r2SCAN+rVV10 run on YF3(010), top Y atom (originally bonded to 8 F) carrying 1 H (the surface has 1 F fewer), 1.66 nm² cell finished: net Bader charge on the Y atom = 2.37 e, outward atomic displacement of Y = -0.01 angstrom, shortest Y–surface bond length = 2.22 angstrom, number of bonds anchoring the yttrium atom to the surface that remain = 7